DFT results

Formula & Case & Functional & Remark & Result \\
\hline
HCl-induced scission of the Si–O linkage of Si(OH)3-OH in the aqueous phase & 3 more explicit waters, c(etchant) = 1 mol/L, etchant preassembled, direct reaction with no adduct, alternative to the lowest route found & DLPNO-CCSD(T)/CBS//B3LYP-D4 plus ωB97M-V/SMD solvation & this method missed its lab check & effective activation Gibbs energy at 25 °C (maximum rise above the lowest preceding minimum, reactants included) 69.7 kJ/mol \\
Si–H bond cleavage in the silicon cluster model SiH(SiH3)2-H by NH2O⁻ in aqueous solution & associative pathway, 3 additional explicit waters, etchant concentration 1 mol/L & DLPNO-CCSD(T)/CBS//B3LYP-D4 plus ωB97M-V/SMD solvation & this method missed its lab check & effective activation Gibbs energy at 25 °C (maximum rise above the lowest preceding minimum, reactants included) 82.5 kJ/mol; base-10 logarithm of the per-bond Eyring rate in s⁻¹ at 25 °C and an etchant concentration of 1 mol L⁻¹ -1.7 \\